How well do first-principles methods describe BaIn2Sb4 (Pnma)?

Lattice thermal conductivity at 300 K
- measured: 1.7 W/(m K) (thermal conductivity, polycrystal, 298 K, ingot sample, total, approximate)
- calculated, Boltzmann equation in r2SCAN: 0.82 W/(m K)
- calculated, Boltzmann equation in r2SCAN+rVV10: 1.03 W/(m K)
- calculated, Boltzmann equation in PBEsol: 0.9 W/(m K)

Density
- measured: 6.327 g/cm³ (orthorhombic, calculated from lattice parameters)
- calculated, HSE: 6.14 g/cm³
- calculated, r2SCAN+rVV10: 6.22 g/cm³
- calculated, r²SCAN: 6.07 g/cm³

Band gap
- measured: 0.1 eV (approximate)
- calculated, GW (G0W0@HSE06): 0.61 eV
- calculated, r²SCAN: 0.40 eV
- calculated, HSE: 0.56 eV
- calculated, r2SCANh: 0.72 eV
- calculated, r2SCAN+rVV10: 0.40 eV
- calculated, G0W0 with spin-orbit coupling: 0.53 eV